CdZn4Te5 (I-4m2) was studied in PBE+D4, where its calculated minimum direct band gap equals 1.124 eV.